DFT results

Q: What does CCSD(T)//ωB97X-D3(BJ) give for the addition reaction MoOCl4 + H2O → Mo(OH)2Cl4 in the gas phase (remark: not checked against measurements; its basis overbinds saddles with such heavy atoms, so the barrier is probably too low)?
A: The enthalpy of the singlet transition state relative to the separated reactants at 298 K is 127.6 kJ mol⁻¹.

Task: estimate the r2SCAN-D4//PBE0-D3(BJ) result for the gas-phase reaction Li(NEtMe) → LiH + MeN=CHMe (remark: not checked against measurements; the saddle lies below the separated products).
Answer: ΔH^‡(298 K), single step 76.0 kJ mol⁻¹